{"compound": "bare (100) face of TiN", "system": "reaction C2H5S2* → C2H4S + S* + H* at a full inhibitor layer of 1,2-ethanedithiol (bound by ethanedithiol → C2H5S2* + ½ H2; 3.4 per nm²), 1.78 nm² of surface per supercell", "method": "r²SCAN+rVV10", "length of the new H-N bond in the product [Å]": 1.06}